[DFT-r2SCAN] (001) MnP-type NiSi surface, thickness t = 13.8 Å: work function = 4.48 eV; vs experiment: NiSi (Pnma): work function 4.82 eV